First-principles data

Q: What does HSE06 ΔSCF on r²SCAN geometries give for an O atom (neighbours Ga at 1.85 Å (which has 4 O), Ga at 1.86 Å (4 O), In at 2.18 Å (6 O)) in amorphous In-Ga mixed oxide with a molar In-to-Ga ratio of 1:5 (melt-quench model no. 6, without defects) (remark: not checked against measurements; a learned potential made the glass)?
A: The core-level O 1s binding-energy shift (relative to its element's mean in the defect-free film) is -0.36 eV.

Task: estimate the HSE result for Fe on Mg's site in MgO (Fm-3m) (charge 0, spin 2, about C2h symmetry, nucleus: O with 5 Mg at 2.10 to 2.12 Å and 1 Fe at 2.12 Å, 2.12 Å from the atom with the most spin, mean of 2 alike).
Answer: net p spin on the atom (in its PAW sphere) 0.040 electrons

Task: estimate the r²SCAN molecular dynamics result for the O PKA in HfO2 (baddeleyite, monoclinic angle β = 99°, a < b < c, 4 Hf nearest neighbours, 192-atom box at 0 K, PKA kicked along [1 0.58 -0.25], 31° off the direction to a bonded neighbour, path passing 1.0 Å from the O atom 2.8 Å in front).
Answer: greatest kinetic energy of any other atom (after a recoil of 11.9 eV) 1.0 eV, greatest kinetic energy of any other atom (after a recoil of 17.2 eV) 1.8 eV, greatest kinetic energy of any other atom (after a recoil of 20.6 eV) 2.1 eV, greatest kinetic energy of any other atom (after a recoil of 24.8 eV) 3.9 eV, greatest kinetic energy of any other atom (after a recoil of 29.7 eV) 2.1 eV and greatest kinetic energy of any other atom (after a recoil of 32.6 eV) 2.2 eV

Task: estimate the LAK on r²SCAN geometries result for ZnO (P63mc) with V on 1.39% of the Zn sites (5.9×10²⁰ cm⁻³) (periodic array of neutral dopants, at the undoped r2SCAN lattice, no spin-orbit coupling) (remark: not checked against measurements).
Answer: Fermi level above the conduction band edge 0.816 eV

Task: estimate the rev-vdW-DF2 result for Cl loss from AlCl3* to give AlCl2* and Cl* on the Al-terminated (100) facet of RuAl already carrying 14.9 Al adatoms per nm² (periodic surface cell of 1.07 square nanometres) (remark: this method missed its lab check on clean surfaces' barriers; the layer is metastable; the clean surface's value is doubtful).
Answer: energy of the transition state less that on the clean surface, both relative to the gas 0.78 eV

Task: estimate the r²SCAN result for an O atom (bonded to 1 In and 2 Ga; 2.69 Å from the defect) (the lower in shift of 2 such) at an O vacancy holding one H (charge +1; as H on metal; the missing O was bonded to 3 Ga; nearest metals Ga at 1.9 Å, Ga at 2.3 Å, Ga at 2.7 Å, Ga at 2.9 Å and Ga at 2.9 Å) in amorphous In-Ga mixed oxide with a molar In-to-Ga ratio of 1:2 (remark: not checked against measurements; a learned potential made the glass; without the cell's charged background, about 0.2 eV higher per unit of positive charge; with the core hole its sign may differ).
Answer: initial-state O 1s binding-energy shift (relative to its element's mean in the defect-free film) -0.14 eV and initial-state O 1s binding-energy shift (relative to the same atom without the defect) 0.26 eV

Task: estimate the r²SCAN with a full core hole result for an O atom (neighbours Zn at 1.89 Å (which has 4 O), In at 2.11 Å (6 O), In at 2.18 Å (6 O), In at 2.27 Å (6 O)) in amorphous In-Zn mixed oxide with a molar In-to-Zn ratio of 2:1 (quenched structure 7, no defects, broadening of 1 eV, energy axis shifted so the ZnO peak matches experiment) (remark: such values missed their lab check; a learned potential made the glass).
Answer: onset of the O K-edge absorption (where the cross-section reaches 0.25 Mb) 531.94 eV, centroid of the O K-edge absorption (over 528 to 548 eV) 538.57 eV, peak energy of the O K-edge absorption (1st of 3 peaks) 533.6 eV, peak energy of the O K-edge absorption (2nd of 3 peaks) 538.4 eV and peak energy of the O K-edge absorption (3rd of 3 peaks) 543.1 eV

Q: What does optB88-vdW//rev-vdW-DF2 give for surface decomposition of CH2NH2* to CH2NH* + H* on the Al termination of Ni2Al3(10-11) (remark: not checked against measurements)?
A: The reaction energy (each species adsorbed separately) is -0.43 eV.